formula; symmetry; case; functional; remark; result
reaction Ir(Me-amd)* → Ir(CH3NC(CH3)NCH2)* + H* on Ir(111); -; Me-amd: N,N'-dimethylacetamidinate; harmonic transition-state theory on RPBE//rev-vdW-DF2; -; "base-10 logarithm of the forward reaction rate constant in s⁻¹ at 200 °C -1.0; base-10 logarithm of the forward reaction rate constant in s⁻¹ at 300 °C 1.2; base-10 logarithm of the forward reaction rate constant in s⁻¹ at 400 °C 2.7; log10 of the reverse rate constant in s⁻¹ at 300 °C, per site at unit coverages 4.0"
amorphous TiO2 with 4.1 OH per nm²; -; inhibitor layer of butylphosphonic acid (bound by BuPO3H2 + OH* → PC4H10O3* + H2O), 1.46 nm² cell; HSE06-D3(BJ)//r2SCAN+rVV10; "r2SCAN+rVV10 missed its lab check on layers' densities and losses; one patch of a glass that a learned potential made"; saturated surface coverage, with filling stopped when sites run out or the energy gain per further molecule is more than 1.1 eV below that of the first 3.4 molecules per nm²
Si(CH3)2(OH) adsorbed on W(110); -; -; r2SCAN+rVV10//rev-vdW-DF2; the same calculation in rev-vdW-DF2 missed its lab check; energy of formation from CH4(g), SiH4(g), H2O(g) and H2(g) -2.28 eV
bare Mo(110) vs. a-SiO2 (4.1 OH/nm²); -; "initial uptake of bis(ethylbenzene)molybdenum after the inhibitor pyridine (100 Pa; a full layer wherever it stays), precursor at 10 Pa"; transition-state theory on rev-vdW-DF2//r2SCAN+rVV10 (no better than guessing on published processes); "this method missed its lab check on sticking probabilities; first steps on ideal surfaces, not a film's selectivity; one patch of a glass that a learned potential made; the limits are for a further step that takes 1 s or no time; the slab has a lower form; this approach missed its lab check on selectivity; uptake on Mo(110) may be too high; uptake on SiO2 is rough"; "lower bound on the orders of magnitude by which uptake is faster on Mo(110) than on SiO2 at 150 °C -12.5; lower bound on the orders of magnitude by which uptake is faster on Mo(110) than on SiO2 at 250 °C -10.1; lower bound on the orders of magnitude by which uptake is faster on Mo(110) than on SiO2 at 350 °C -8.5; upper bound on log10 of the uptake-rate ratio, Mo(110) to SiO2, at 150 °C -10.1; upper bound on log10 of the uptake-rate ratio, Mo(110) to SiO2, at 250 °C -5.6; upper bound on log10 of the uptake-rate ratio, Mo(110) to SiO2, at 350 °C -2.5"
polar orthorhombic (Pca21) HfO2; -; (011) film at +3% biaxial strain, single domain, axis 1 the long one and 3 along the polarization as counted from fluorite; LDA; not checked against measurements; substrate-clamped piezoelectric constant d33,f in the out-of-plane direction -2.76 pm/V
a-InGaZnO4 (low density, 5.24 g/cc); -; "Zn atom (neighbours O at 1.95, 2.03 and 2.09 Å; H at 1.53 Å; nearest metal Zn at 2.96 Å; 1.53 Å from the defect) at an O vacancy holding one H (charge -1; as H on metal; the missing O was bonded to 2 In and 1 Zn; nearest metals In at 1.6 Å, In at 1.8 Å, Zn at 2.2 Å, Zn at 2.6 Å and In at 3.4 Å)"; r2SCAN ΔSCF; "not checked against measurements; a learned potential made the glass; metals trap two of the electrons, and in HSE06 such forms are almost never as stable as charge +1; without the cell's charged background, about 0.2 eV higher per unit of positive charge"; Zn 2p binding energy relative to the average for zinc in the defect-free film 0.18 eV
trigonal Pd2Al3; P-3m1; randomly distributed Al_Pd substitutional defects, 6.0 per 100 lattice sites, or 15% of the Pd sites; PBEsol; -; "closest Pd···Pd contact 2.86 Å; closest Pd···Al contact 2.40 Å; closest Al···Al contact 2.52 Å"
silyl-transfer reaction MoOF4 + Si2H6 → MoO(SiH3)F3 + SiH3F in the gas phase; -; -; PW6B95-D3(BJ)//ωB97X-D3(BJ); not checked against measurements; enthalpy of reaction at 298 K -36.5 kJ/mol